r²SCAN gives the (V_Nb + Co_Nb) complex in body-centered cubic niobium (in the lowest form on its migration path) (remark: the same calculation in PBEsol missed its lab check) a minimum principal component of the elastic dipole tensor (positive = expansive) of -17.3 eV, an intermediate eigenvalue of the elastic dipole tensor (positive for lattice expansion) of -17.3 eV and a maximum eigenvalue of the elastic dipole tensor P_ij (positive = expansive) of -15.7 eV.

r²SCAN+rVV10 with HSE06 band edges gives the point defect Ge_Te in hexagonal molybdenum ditelluride (in the growth that favours it most, with chemical potentials relative to the elements of 0 eV for Ge and -0.19 eV for Te) (remark: the defect may not keep this charge in a larger cell; not checked against measurements) a defect formation energy ΔH_D,q (q = +2, E_F = E_V) of 2.21 eV and a defect formation energy ΔH_D,q (q = +1, E_F = E_V) of 1.61 eV.

HSE06 on r²SCAN+rVV10 geometries predicts that Mg-doped antipolar orthorhombic Pbca HfO₂ with 3.12% Mg on the cation sites and 1.56% charge-compensating O vacancies on the O sites (clamped to the polar phase's (111) plane at +2% biaxial strain, in its own lowest orientation, one quasi-random Hf31MgO63 cell) (remark: not checked against measurements) has an energy above the polar Pca2_1 film of 0.3 meV per formula unit.

RPBE predicts that Mn at the Σ5 (001) twist grain boundary in fcc Ir (one solute atom per 0.74 nm²) (remark: the same calculation in r2SCAN missed its lab check) has an energy change on moving the solute from a substitutional site in bulk Ir to the most stable segregation site of -0.09 eV.

r²SCAN on HSE06 geometries gives the point defect V_In in cubic indium phosphide [F-43m] (charge 0, spin 1/2, about Cs symmetry, nucleus: In with 3 P at 2.59 to 2.60 Å, with the most spin) (remark: a lower, rearranged state exists; the state is in doubt; the isotropic part lacks core polarization; in a test radical the isotropic part was over 25% off the all-electron value) an indium-115 isotropic HFC constant of 3759 MHz and an anisotropic ¹¹⁵In hyperfine interaction constant b (A∥ = a + 2b) of 91.5 MHz.

r²SCAN on r²SCAN+rVV10 geometries predicts that an N atom (bonded to H and 2 Si, and to Ga of the surface; donating an H bond to O) of intact adsorbed SiMe3(NHSiMe3) on clean a-InGaZnO₄ slab (coverage 0.86 per nm²) (remark: one small patch, and a learned potential made the glass; a bond of the surface opens) has a ground-state partial charge on N from Bader analysis of -1.93 e, a final-state partial charge on N from Bader analysis, including the charge of the core hole of -1.58 e and an adsorbate Bader electron gain in the core-hole state (overstates charge transfer) of 0.26.

r²SCAN-D4//ωB97X-D3(BJ) gives the gas-phase electron-impact dissociative ionization e + SnH₂Br → SnHBr⁺ + H + 2e (remark: not checked against measurements) a thermochemical threshold E_th(0 K) of 10.49 eV.

r²SCAN predicts that a Ga atom (neighbours O at 1.82, 1.83, 1.90 and 1.93 Å; nearest metal Ga at 3.01 Å; 3.19 Å from the defect) at interstitial H (charge 0; as H on metal; nearest metals Zn at 1.7 Å, Zn at 2.8 Å, Ga at 3.2 Å, Ga at 3.3 Å and Ga at 3.4 Å) in amorphous ternary oxide containing gallium and zinc in a mole ratio of 2 to 1 (remark: a learned potential made the glass; this form is never the stable one in HSE06) has a s-orbital spin population in the atom's PAW sphere of 0.000 electrons, a p contribution to the atom's net spin in its projector augmented-wave (PAW) sphere of -0.001 electrons and a n_d↑ − n_d↓ in the atom's PAW sphere of 0.000 electrons.

r²SCAN predicts that tantalum segregated at the Mo(110)∥TiN(001) coincidence interface (substituting on the most compressed Mo site, one solute atom per 0.84 nm², matched at 12:10 surface cells, rotated by 26.2°, TiN strained by -1.9% and -4.1%) (remark: not checked against measurements; an idealized interface, with no sites tried inside the TiN) has a ΔE_seg (bulk Mo substitutional reference, negative = exothermic segregation) of 0.28 eV.

r²SCAN gives an In atom (bonded to 6 O; 2.82 Å from the defect) at an O vacancy holding two H (charge +2; as one H on metal and a hydroxyl; the missing O was bonded to 1 In, 1 Ga and 2 Zn; nearest metals Ga at 1.7 Å, Zn at 2.1 Å, Zn at 2.3 Å, In at 2.8 Å and Ga at 3.5 Å) in non-crystalline In–Ga–Zn oxide with [In]:[Ga]:[Zn] = 1:3:2 (remark: such values missed their lab check, which had only other elements; a learned potential made the glass) a ¹¹⁵In C_Q of 376 MHz and an electric field gradient asymmetry parameter of 0.40.

r²SCAN gives an In atom (bonded to 5 O; to 4 O without the defect; 3.71 Å from the defect) at an O vacancy holding one H (charge +1; as H on metal; the missing O was bonded to 3 In; nearest metals In at 2.0 Å, In at 2.3 Å, In at 2.5 Å, Zn at 3.6 Å and In at 3.7 Å) in non-crystalline In–Ga–Zn oxide with [In]:[Ga]:[Zn] = 3:1:2 (remark: such values missed their lab check, which had only other elements; a learned potential made the glass; the sign means little, as η is near 1) a ¹¹⁵In C_Q of 112 MHz and an electric field gradient asymmetry parameter of 0.91.

r²SCAN ΔSCF on r²SCAN+rVV10 geometries predicts that a Cl atom (bonded to Ti) of intact adsorbed TiCl4 on clean α-Al₂O₃(0001) surface (coverage 0.73 per nm²) (remark: its lab check passed, but had no case like this; partly dissociated, with a bond stretched by over 18%) has an E_B(Cl 2p3/2) (adsorbate-free surface E_vac = 0, calibrated to one experimental line) of 203.36 eV.